Simulation summary

formula  symmetry  case  theory  density of states within about 0.4 eV of the Fermi level [states/eV per atom]
ScTaC2  R-3m  Si substituting for C, 1 in 14  PBE  0.194